Calculated properties

When the N–vacancy pair moving on the O sublattice in α-quartz SiO2 (path: the lowest for long-range travel along one line, charge -1) is calculated with DFT-r2SCAN (remark: a rival form or path lies close; not checked against measurements), the diffusion barrier at -1.5% volume change under isotropic (hydrostatic) strain is 4.604 eV, the diffusion barrier at +1.5% volume change under isotropic (hydrostatic) strain is 4.656 eV, the hopping barrier for (001) biaxial strain of -2% is 4.441 eV, the hopping barrier for (001) biaxial strain of +2% is 4.787 eV, the migration energy at -1% strain under uniaxial stress along [100], most favorable orientation is 4.525 eV and the migration energy at +1% strain under uniaxial stress along [100], most favorable orientation is 4.632 eV.

We ran DFT-PBEsol on interstitial N (N_i) diffusion in 4H-SiC (path: the lowest for long-range travel within one plane, charge -1) (remark: a rival form or path lies close; not checked against measurements) and found that its migration volume (positive if pressure raises the barrier) is 1.2 Å³, its rate of change of the diffusion barrier with equibiaxial tensile strain in the (001) plane is 26 meV/%, its smallest signed change in migration barrier per unit tensile strain over all orientations, uniaxial stress along [100] is -50 meV/% and its maximum strain derivative of the migration barrier over orientations, uniaxial stress along [100] (tensile strain positive) is 132 meV/%.

We ran ωB97M-V//ωB97X-D3(BJ) on the gas-phase ion-pair formation e⁻ + MnCl(CO)5 → MnCl(CO)4⁻ + CO⁺ + e⁻ (remark: not checked against measurements) and found that its 0 K thermochemical threshold energy is 13.19 eV.

When gaseous HfH3 (name: hafnium trihydride) is calculated with binary-encounter-Bethe (BEB) theory on Hartree-Fock orbitals with an ωB97M-V threshold (remark: not checked against measurements; Hartree-Fock's electronic state may differ from DFT's), the peak total electron-impact ionisation cross-section is 6.69 Å² and the E(σ_max) for electron-impact ionization is 56 eV.

We ran DFT-HSE06 on interstitial Fe in monoclinic HfO2 (P21/c) (charge +3, spin 3/2, about Ci symmetry, nucleus: Hf with 7 O at 2.04 to 2.29 Å, 3.8 Å from the atom with the most spin, mean of 2 alike) and found that its site spin magnetisation (Voronoi-cell integration) is 0.002 electrons and its integrated d spin density inside the atomic PAW sphere is 0.001 electrons.

When an In atom (with a share of the trapped electrons; neighbours O at 2.16, 2.17, 2.23, 2.28 and 2.31 Å; nearest metal Ga at 2.87 Å; 2.14 Å from the defect) at an O vacancy (charge 0; the missing O was bonded to 2 In, 1 Ga and 1 Zn; nearest metals Ga at 1.7 Å, In at 2.1 Å, In at 2.4 Å, Zn at 2.7 Å and Zn at 2.9 Å) in amorphous In-Ga-Zn oxide (In:Ga:Zn = 2:1:3) is calculated with DFT-r2SCAN (remark: a learned potential made the glass; it may ionize in a larger cell), the sphere-projected s population difference for the same atom (defective minus defect-free) is 0.07.

We ran r²SCAN+rVV10 on the reaction O-H* + MoO2Cl2 → O-MoO2Cl* + HCl at a full inhibitor layer of ethanol (bound by EtOH + OH* → C2H5O* + H2O; 5.4 per nm²), less one molecule per cell, on amorphous Al2O3 with 7.2×10¹⁴ OH/cm² (in-plane cell area 1.11 nm²) (remark: one patch of a glass that a learned potential made; the slab has a lower form) and found that its d(H–Cl) of the reacting pair at the TS is 1.46 Å, its d(Mo–O) of the reacting pair at the TS is 2.12 Å, its d(O–H) of the reacting pair at the TS is 1.33 Å and its d(Mo–Cl) of the reacting pair at the TS is 3.60 Å.

We ran DFT-HSE06 on wurtzite Al0.75Sc0.25N co-doped with Mg (8.33% of cation sites) and Si (8.33% of cation sites) (zero stress, one Al28Sc12Si4Mg4N48 special quasirandom structure (SQS), single-domain) (remark: the same calculation in r2SCAN+rVV10 missed its lab check) and found that its 33 component of the piezoelectric strain tensor d is 15.6 pm/V, its 31 component of the piezoelectric strain tensor d is -5.7 pm/V, its 15 component of the piezoelectric strain tensor d is -2.7 pm/V and its effective piezoelectric coefficient d33,f of a clamped film along c is 9.59 pm/V.

We ran optB88-vdW//rev-vdW-DF2 on the reaction Ir(hfac)(CO)2* → Ir(CO)2* + hfac* on Ir(111) (hfac: hexafluoroacetylacetonate) (remark: the same calculation in rev-vdW-DF2 missed its lab check; DFT didn't follow the whole path) and found that its E_TS − E_IS, with the adsorbed reactant as initial state is 0.87 eV and its apparent activation barrier, referenced to the gas-phase reactant is -1.97 eV.

We ran DFT-r2SCAN on GaN (P6_3mc) (wurtzite-type, equal biaxial tensile strain parallel to (0001), out-of-plane lattice parameter optimized) and found that its relative volume change at 12% biaxial strain is 18.1 %, its relative volume change at 14% biaxial strain is 20.0 %, its relative volume change at 15% biaxial strain is 19.6 %, its relative volume change at 15.2% biaxial strain is 18.7 % and its relative volume change at 16% biaxial strain is 6.7 %.

When a symmetric Σ5 [001] tilt grain boundary on the (210) plane of CsCl-type RuAl containing S in place of Ru (2.51 at/nm² of solute) is calculated with PBEsol + Landauer transport (remark: the same calculation in r2SCAN missed its lab check on pure metals' clean boundaries; may not be converged), the change in specific resistance relative to the clean grain boundary is 0.14 fΩ m², the resistance–area product (RA) is 1.84 fΩ m², the R̄ is 71.1 % and the area-normalised Landauer conductance, G/A is 0.3870 ×10¹⁵ S/m².

We ran PBE0-D3(BJ)/SMD//B3LYP-D4 on the H3PO4-promoted aqueous-phase hydrolysis of the Si-Ge linkage in the SiH2(GeH3)-GeH3 cluster representing SiGe (reactants plus 3 explicit H2O, etchant conc. 1 M, direct non-adduct route) (remark: this method missed its lab check; a structure keeps a stray imaginary mode) and found that its ΔG of the intermediate vs. separated reactants (bond broken, new group bound to the center, 25 °C) is 124.2 kJ/mol.